DFT results

compound	space group	method	remark	result
C21H12OSe2	P2/c	r2SCAN+D3(BJ)	doubtful: the cells may differ in a second way, such as a distortion that only some of them made, so their differences needn't come from the stated change	V/N 10.6 Å³ per atom
Hg2SrBaP2	P-3m1	GGA-PBEsol	-	DOS near E_F (about ±0.2 eV) 0.537 states/eV per atom